DFT results

* reaction Ir(C2H4)2(acac)* → Ir(C2H4)(acac)* + C2H4* on Ir(211), acac: acetylacetonate: rev-vdW-DF2 (remark: it probably has a faster way to split; DFT didn't follow the whole path) Ir-C separation at the saddle point for the dissociating bond 2.11 Å, magnitude of the TS imaginary frequency with the slab atoms held fixed 232 cm^-1, Bader charge on the adsorbate in the transition state (net) 0.00 e, zero-point energy contribution to the forward activation barrier 0.01 eV